At the harmonic transition-state theory on optB88-vdW//rev-vdW-DF2 level, the MoSi2(10-11) surface reaction MoOI3* → MoI3* + O* (hexagonal crystal structure, Si-terminated slab) (remark: the same calculation in rev-vdW-DF2 missed its lab check on barriers; the surface itself rearranges; the saddle has no imaginary mode on a rigid slab) shows a base-10 logarithm of the forward reaction rate constant in s⁻¹ at 200 °C of 4.9, a base-10 logarithm of the forward reaction rate constant in s⁻¹ at 300 °C of 6.3, a base-10 logarithm of the forward reaction rate constant in s⁻¹ at 400 °C of 7.2 and a log10 of the reverse reaction rate per site in s⁻¹ at unit coverages and 300 °C of 5.4. According to harmonic transition-state theory on RPBE//rev-vdW-DF2, CoH(PF3)2* → Co(PF3)2* + H* on the Si-terminated CoSi2(111) surface has a base-10 logarithm of the forward reaction rate constant in s⁻¹ at 200 °C of 12.2, a base-10 logarithm of the forward reaction rate constant in s⁻¹ at 300 °C of 12.4, a base-10 logarithm of the forward reaction rate constant in s⁻¹ at 400 °C of 12.5 and a log10 of the reverse reaction rate per site in s⁻¹ at unit coverages and 300 °C of 9.7. At the harmonic transition-state theory on rev-vdW-DF2 level, breakdown of Al(C2H5)3I already adsorbed on Al/Sc-terminated Al3Sc(111) into Al(C2H5)2I* and C2H5* (remark: this method missed its lab check on barriers; no saddle, as the path falls straight to the products) shows a base-10 logarithm of the forward reaction rate constant in s⁻¹ at 200 °C of 7.1, a base-10 logarithm of the forward reaction rate constant in s⁻¹ at 300 °C of 7.8 and a base-10 logarithm of the forward reaction rate constant in s⁻¹ at 400 °C of 8.4. At the harmonic transition-state theory on r2SCAN+rVV10//rev-vdW-DF2 level, Ru(PF2)(PF3)2* → Ru(PF3)2* + PF2* on Ru(0001) (remark: the same calculation in rev-vdW-DF2 missed its lab check on barriers) shows a base-10 logarithm of the forward reaction rate constant in s⁻¹ at 200 °C of 5.8, a base-10 logarithm of the forward reaction rate constant in s⁻¹ at 300 °C of 6.9, a base-10 logarithm of the forward reaction rate constant in s⁻¹ at 400 °C of 7.7 and a log10 of the reverse reaction rate per site in s⁻¹ at unit coverages and 300 °C of 7.4.